Calculated properties

According to r²SCAN+rVV10, KGdCdTe$_3$ (space group Cmcm) has a valence-band separation E$_{v1}$ − E$_{v2}$ within the VBM spin channel of 0.04 eV.

According to r²SCAN+U, Zn$_2$Mn$_2$Nb$_2$O$_9$ (space group P$\bar{3}$c1) has a valence-band separation E$_{v1}$ − E$_{v2}$ within the VBM spin channel of 0.00 eV.

At the r²SCAN+U level, MnIn$_2$SnO$_6$ (space group R3) shows a valence-band separation E$_{v1}$ − E$_{v2}$ within the VBM spin channel of 0.05 eV.

According to r²SCAN+U, Li$_5$Cr$_2$V$_3$O$_{10}$ (space group P$\bar{1}$) has a valence-band separation E$_{v1}$ − E$_{v2}$ within the VBM spin channel of 0.00 eV.

According to r²SCAN+rVV10, Tl2Sc2US6 (space group C2/m) has a valence-band separation E$_{v1}$ − E$_{v2}$ within the VBM spin channel of 0.01 eV.

At the r²SCAN+rVV10 level, PuBr$_3$Cl (space group Imma) shows a valence-band separation E$_{v1}$ − E$_{v2}$ within the VBM spin channel of 0.01 eV.

At the r²SCAN+U level, KBa$_2$Cr$_2$F$_{11}$ (space group I4/mmm) shows a valence-band separation E$_{v1}$ − E$_{v2}$ within the VBM spin channel of 0.00 eV.

At the r²SCAN level, RbHgRu$_2$O$_8$ (space group C2/m) shows a valence-band separation E$_{v1}$ − E$_{v2}$ within the VBM spin channel of 0.17 eV.